Crystal	Space group	Case	Functional	Result
Zr3N2	R-3c	neutral N interstitial, 30-atom cell, N-rich	DFT (PBEsol)	defect formation energy -3.44 eV
NaHS	R3m	(11-20) face, d_slab = 19.9 Å	r2SCAN+D4	calculated band gap 3.90 eV